hydroxylated monoclinic HfO2(-111), with 2.3 terminal OH and 2.3 bridging OH per nm², O atom (bonded to C, and to Hf of the surface) of intact adsorbed EtCOOH, coverage 0.76 per nm² by r2SCAN on r2SCAN+rVV10 geometries (remark: at best metastable, as a reacted form is lower) -> ground-state q_Bader(O) -1.27 e, final-state partial charge on O from Bader analysis, including the charge of the core hole -0.74 e, core-hole-induced increase in the adsorbate's Bader electron count (overestimates CT) 0.16
α-Al2O3 (R-3c), Pd on Al's site, charge +1, atom: O with 3 Al at 1.89 to 2.04 Å and 1 Pd at 1.99 Å, 2.0 Å from the defect by r2SCAN meta-GGA -> O Bader charge q (ground state) -1.38 e, shift in the QTAIM atomic charge of O from its value in the defect-free crystal 0.29 e
α-quartz silicon(IV) oxide (P3221), silicon interstitial, charge +2, atom: O with 3 Si at 1.74 to 1.78 Å, 1.8 Å from the defect by r2SCAN meta-GGA -> O Bader charge q (ground state) -1.66 e, shift in the QTAIM atomic charge of O from its value in the defect-free crystal -0.04 e
a-InGaZnO4 with OH coverage of 6.9 nm⁻², surface O atom (bonded to H and Ga, and to Ta of the adsorbate; 0.3 Å below the adsorbate-free surface's top heavy atom) beside the adsorbed product of the step O-TaCl4* + H2O → O-TaCl3(OH)* + HCl (earlier: TaCl5 binds at O-H and loses Cl as HCl), adsorption density 0.86 nm⁻² by r2SCAN on r2SCAN+rVV10 geometries (remark: one small patch, and a learned potential made the glass; the surface is metastable, as it has a lower form; the product may have lower forms) -> ground-state q_Bader(O) -1.30 e, final-state partial charge on O from Bader analysis, including the charge of the core hole -0.99 e